{"compound": "carborundum", "space_group": "P6₃mc", "system": "nickel interstitial at an a-type edge dislocation threading along [0001], 4H, Burgers vector b = 1/3⟨11-20⟩, dislocation line ∥ [0001], (11̄00) glide plane, most stable core found, one defect every 10.1 Å along the dislocation", "method": "r²SCAN", "remark": "this method missed its lab check in Si; the clean core has a lower form, which was corrected for; may not be converged with the cell's size; a better reconstructed core would probably bind less", "binding energy to the dislocation (positive if they attract, Fermi level 0.69 eV above the valence band) [eV]": 6.63, "binding energy to the dislocation (positive if they attract, Fermi level 1.38 eV above the valence band) [eV]": 6.71}
{"compound": "transition state of the gas-phase protolysis SiH2(N(CH3)2)(NH2) + NH3 → SiH(N(CH3)2)(NH2)2 + H2", "system": "singlet PES", "method": "ωB97X-D3(BJ)", "magnitude of the imaginary frequency [cm-1]": 1391, "Si-H distance (additional bond between the two reactants) [Å]": 1.91, "Si-H Mayer bond order (additional bond between the two reactants)": 0.17, "total Hirshfeld charge on the first reactant's atoms [e]": -0.13}
{"compound": "HfO2", "space_group": "Pca21", "system": "Ta on Hf's site next to Zr on Hf's site, charge -1, spin 1, about C1 symmetry, nucleus: Zr with 7 O at 2.06 to 2.32 Å, part of the defect, 3.34 Å from the atom with the most spin", "method": "r²SCAN on HSE06 geometries", "remark": "hardly checked against measurements for such a metal; the electron may be partly the host's own; the isotropic part lacks core polarization; in a test radical the isotropic part was over 25% off the all-electron value", "axial ⁹¹Zr hyperfine coupling b (A∥ = a + 2b) [MHz]": -0.72}
{"compound": "hydrogen–vacancy complex (one H in V_O) in low-density amorphous InGaZnO₄ with ρ = 5.24 g/cm³", "system": "site average", "method": "r²SCAN + transition-state theory", "remark": "a learned potential made the glass; not checked against measurements", "log10 of the lowest-barrier hop's rate per second (charge +1, from H on metal to a hydroxyl, at 100 °C)": -2.2, "log10 of the lowest-barrier hop's rate per second (charge +1, from H on metal to a hydroxyl, at 250 °C)": 2.2}
{"compound": "α-cristobalite SiO2(101) with 4.9 single silanols per nm²", "system": "etch step (*CH2)SiF3 + HF(g) + H2O(g) → *CH3 + H2O(g) + SiF4(g) (HF breaking the last Si-C back bond, with H2O as the proton's relay), 1.63 nm² cell", "method": "r²SCAN+rVV10", "Si-F distance at the transition state (a bond that the reaction forms) [Å]": 1.69, "O-H distance at the transition state (a bond that the reaction forms) [Å]": 0.97, "C-H distance at the transition state (a bond that the reaction forms) [Å]": 1.27, "F-H distance at the transition state (a bond that the reaction breaks) [Å]": 2.79, "O-H distance at the transition state (a bond that the reaction breaks) [Å]": 1.38, "Si-C distance at the transition state (a bond that the reaction breaks) [Å]": 2.00}
{"compound": "non-crystalline In-Ga oxide of metal composition In:Ga = 2:1", "system": "In atom (neighbours O at 2.09, 2.14, 2.14, 2.19, 2.30 and 2.49 Å; nearest metal Ga at 3.25 Å; 2.03 Å from the defect) at an O vacancy (charge +2; the missing O was bonded to 2 In and 1 Ga; nearest metals In at 2.0 Å, In at 2.1 Å, Ga at 2.4 Å, In at 2.9 Å and Ga at 3.4 Å)", "method": "HSE06 on r²SCAN geometries", "remark": "such values missed their lab check, which had only other elements; a learned potential made the glass; includes a lasting rearrangement of the glass", "quadrupole coupling C_Q of ¹¹⁵In [MHz]": -249, "field-gradient asymmetry η": 0.71}
{"compound": "thermal ALD of CuAl on Al/Cu-terminated η2-CuAl(001) (axes b < c < a) from Cu(dmap)2, then Al(CH3)3", "system": "doses: 10 Pa for 2 s then 100 Pa for 10 s, with 5 s purges, dmap: 1-dimethylamino-2-propoxide", "method": "a mean-field microkinetic model on rev-vdW-DF2 (worse than guessing on published processes)", "remark": "this model missed its lab check; growth from the precursor alone may be false; the precursor already loosens a ligand as it lands; the model has no sink for the precursor's carbon, so any that stays limits growth; saturation is unsure, as dense layers rebuild the surface; unlimited, CVD-like growth from an endless supply of gas, off the film's composition, with solid C favoured; not yet steady", "net Al growth per cycle (200 °C) [atoms/nm²]": 0.029, "net Cu growth per cycle (200 °C) [atoms/nm²]": 1.9}
{"compound": "loss of one Cl atom from adsorbed MoOCl₃ to the Mo(110) surface, leaving MoOCl₂* and Cl*, at a zinc precoverage of 14.3 atoms per nm²", "system": "simulation cell of 1.12 nm² in the surface plane", "method": "r²SCAN+rVV10//rev-vdW-DF2", "remark": "the same calculation in rev-vdW-DF2 missed its lab check on clean surfaces' barriers", "activation barrier from the adsorbed reactant [eV]": 0.42, "energy of the transition state relative to the gas-phase reactant [eV]": -1.91, "energy of the transition state less that on the clean surface, both relative to the gas [eV]": 3.66}